According to r²SCAN, tetragonal MgZr₂Al (P4/mmm) has a unscreened plasma energy of free electrons of 3.77 eV, a least unscreened plasma energy over polarisations of 2.13 eV, a lowest plasmon of 15.39 eV, a plasmonic quality −ε1/ε2 at 633 nm of 0.06, a sunlight absorbed by an opaque piece of 43 % and a daylight through a 10 nm film of 23 %.

According to r2SCAN+rVV10, Rb3Y3SnSe8 (R-3m) has a field gradient Vzz (Sn) of -1.51 ×10²¹ V/m² and a field gradient's asymmetry (Sn) of 0.00.

According to r²SCAN, orthorhombic Sr₃Cu₄Ge₄ (Immm) has a shear modulus of 37.1 GPa, a Young's modulus of 94.0 GPa, a Poisson ratio of 0.27, a density of 5.84 g/cm³, a hydrostatic bulk modulus of 67.0 GPa and a universal anisotropy index of 0.09.

According to r²SCAN, monoclinic Sr₂Au₂In₃ (C2/m) has a permittivity at 633 nm (ε1) of -9.8 and a permittivity at 633 nm (ε2) of 15.

According to HSE06, tetragonal Li₂BaSb₂ (I4/mmm) has a calculated band gap of 0.26 eV.

At the r2SCAN+U+rVV10 level, K2TlCuCl5 (P4/mmm) shows a states at Fermi level with spin-orbit coupling of 0.25 per eV per atom.

According to r²SCAN, hexagonal La₅Sn₃As (P6₃/mcm) has a bulk modulus of 53 GPa.

According to HSE06, Ca3Cr2(SeO3)6 (R-3c) has a sizes of the largest moments within atomic spheres (Cr) of 2.48 μB.

At the r²SCAN level, monoclinic GaP₃O₉ (P2₁/c) shows an elastic constant (C46) of -0.9 GPa.

At the r²SCAN level, tetragonal ThCr₂Si₂ (I4/mmm) shows a reflectance (450 nm) of 51 %, a reflectance (550 nm) of 50 %, a reflectance (633 nm) of 50 % and a reflectance (650 nm) of 49 %.

According to r²SCAN, cubic Bi₁₂GaO₂₀ (I23) has a mean Bader charge (Bi) of 1.90 e, a mean Bader charge (Ga) of 1.87 e and a mean Bader charge (O) of -1.24 e.

At the r2SCAN+rVV10 level, triclinic C₁₂H₂₂N₂O₂S₂ (P-1) shows a gap slope with pressure of -69.8 meV/GPa, a calculated gap slope with log volume of 0.95 eV, a calculated least direct gap slope with log volume of 1.26 eV and a hydrostatic bulk modulus of 13.7 GPa.

According to r²SCAN, Ca3Rh4Sn4 (I-43m) has a calculated band gap of 0.00 eV.

At the r²SCAN level, triclinic MoFe₁₁C₄ (P1) shows an energy of formation of 0.18 eV/atom.

According to r2SCAN+rVV10, monoclinic Tl₂NpPuS₄ (P2/m) has an electron density of states mass of 8.2 m_e, an effective density of conduction states at 300 K of 5.9e+20 per cm³, a distance to the next conduction band of its spin of 0.06 eV, a hole mass of 1.1 m_e, a hole density of states mass of 2.1 m_e and an effective density of valence states at 300 K of 7.5e+19 per cm³.

According to r²SCAN, BaAlSn (Pnma) has an electrons per atom (filled shells, Sn 5p) of 3.4 and a band centre from the Fermi level (filled shells, Sn 5p) of -2.40 eV.